Computed values

When N_O (site 2 of 5) in monoclinic scandium sesquioxide (substituted fraction x = 1/18) is calculated with DFT (LDA) (remark: doubtful: it includes the strain energy of another functional's geometry), the substitution energy is 5.39 eV.
When the (100) surface of LiBiSeTe (Pmn21) (4.4 Å film) is calculated with HSE06@PBE, the electron affinity is 3.38 eV.